Calculated properties

According to LC-ωPBE-D3(BJ)/SMD//B3LYP-D4, the formation of Hf(OH)₄ and Zr(OH)₄ from H₂O and Zr(OH)₃(OHf(OH)₃) in an aqueous medium (undissociated molecules at 1 mol/L in pure water, no explicit solvent) (remark: checked against only a few measurements) has a reaction Gibbs energy ΔrG at 25 °C of 3.0 kJ mol⁻¹.